{"compound": "C8H18N2O4", "space_group": "C2/m", "method": "HSE06+D3(BJ)", "computed smallest direct gap [eV]": 7.084}